First-principles data

At the DFT (r2SCAN) level, ScMgCu4Sn2 in P4/mmm shows a volume of 16.0 Å³ per atom.